First-principles data

Task: estimate the SCAN result for Hf5Al2C3 (space group R-3m) (-3.6% biaxial strain in the (0001) plane) (remark: doubtful).
Answer: mean density of states in a window of roughly ±0.2 eV centred on E_F 0.280 states/eV per atom

Q: What does PBE give for Ti3Zn (space group Pmm2, No. 25) (-0.75% isotropic strain within the (001) plane)?
A: The mean density of states in a window of roughly ±0.2 eV centred on E_F is 1.089 states/eV per atom, the Fermi-surface average of v_F is 1.465 10⁵ m/s, the E_strained − E_unstrained is 1.512 meV/atom and the direction-averaged in-plane stress σ_ip (positive for tension) is -1.426 GPa.

Q: What does PBE give for D022 TaAl3?
A: The mean density of states in a window of roughly ±0.2 eV centred on E_F is 0.155 states/eV per atom and the Fermi-surface average of v_F is 3.499 10⁵ m/s.

Q: What does LDA give for FeB-type TiSi (space group Pnma) (-3% uniaxial strain along [100])?
A: The mean density of states in a window of roughly ±0.2 eV centred on E_F is 0.289 states/eV per atom, the E_strained − E_unstrained is 7.743 meV/atom and the tension-positive uniaxial stress is -5.755 GPa.

Task: estimate the PBE result for AgAu4Sn (space group P-6m2, No. 187).
Answer: mean density of states in a window of roughly ±0.2 eV centred on E_F 0.235 states/eV per atom

Q: What does r2SCAN give for ScNi2 (space group Fd-3m, No. 227) (+1% isotropic strain within the (001) plane)?
A: The mean density of states in a window of roughly ±0.2 eV centred on E_F is 0.697 states/eV per atom, the E_strained − E_unstrained is 1.664 meV/atom and the direction-averaged in-plane stress σ_ip (positive for tension) is 1.963 GPa.

Q: What does PBE give for LuIn3 (space group Pm-3m, No. 221) (lattice fixed to that of LaIn3) (remark: doubtful)?
A: The mean density of states in a window of roughly ±0.2 eV centred on E_F is 0.418 states/eV per atom and the Fermi-surface average of v_F is 7.984 10⁵ m/s.

Q: What does PBE give for an atomically thin sheet of Ga6SSe2Te6?
A: The mean density of states in a window of roughly ±0.2 eV centred on E_F is 0.321 states/eV per atom.

Q: What does PBE give for ScTe2Sb3Se (space group R3m, No. 160) (-3% isotropic strain within the (10-10) plane) (remark: doubtful)?
A: The mean density of states in a window of roughly ±0.2 eV centred on E_F is 0.224 states/eV per atom.

Task: estimate the PW91 result for SnSi2 (space group I4/mmm).
Answer: mean density of states in a window of roughly ±0.2 eV centred on E_F 0.485 states/eV per atom, Fermi-surface average of v_F 11.67 10⁵ m/s and relative energy vs. the P-3m1 polymorph 216.6 meV/atom

Task: estimate the PBE result for a sheet of FeVSe2Te2 (on the lattice of FeVS2Te2) (remark: doubtful).
Answer: mean density of states in a window of roughly ±0.2 eV centred on E_F 0.376 states/eV per atom

Task: estimate the AM05 result for NiMo3 (space group P2/m, No. 10) (lattice fixed to that of WMo3).
Answer: mean density of states in a window of roughly ±0.2 eV centred on E_F 1.095 states/eV per atom and Fermi-surface average of v_F 2.926 10⁵ m/s